Simulation summary

- BaIrSi3 (I4mm, no. 107): r2SCAN formation energy -0.6 eV/atom
- AgBi2LiNa4 (P-6m2, no. 187): r2SCAN formation energy -0.4 eV/atom